A Zn atom (bonded to 4 O; 1.91 Å from the defect) at an O vacancy (charge 0; the missing O was bonded to 4 Zn; nearest metals Zn at 1.5 Å, Zn at 1.6 Å, Zn at 1.9 Å, Zn at 2.2 Å and Zn at 3.1 Å) in amorphous Ga-Zn oxide (Ga:Zn = 1:2) was studied in r2SCAN meta-GGA (remark: not checked against measurements; a learned potential made the glass; with the core hole its sign may differ), where its initial-state Zn 1s core-level shift (CLS) from the mean Zn binding energy in the defect-free film equals 0.56 eV and its initial-state Zn 1s core-level binding energy shift relative to the same atom in the defect-free structure equals 0.78 eV.
A Zn atom (bonded to 4 O; 2.95 Å from the defect) at an O vacancy holding two H (charge +2; as one H on metal and a hydroxyl; the missing O was bonded to 3 In; nearest metals In at 1.9 Å, In at 2.3 Å, In at 2.7 Å, Zn at 3.3 Å and Zn at 3.4 Å) in a-InZnO (In:Zn = 1:1) was studied in r2SCAN meta-GGA (remark: not checked against measurements; a learned potential made the glass; includes a lasting rearrangement of the glass; without the cell's charged background, about 0.2 eV higher per unit of positive charge; with the core hole its sign may differ), where its initial-state Zn 1s core-level shift (CLS) from the mean Zn binding energy in the defect-free film equals 0.26 eV and its initial-state Zn 1s core-level binding energy shift relative to the same atom in the defect-free structure equals 0.06 eV.